Formula & Space group & Theory & G-modulus [GPa] & Young's modulus [GPa] \\
\hline
Ag-Al compound AgAl3 & Pm-3m & r²SCAN & 27 & 74 \\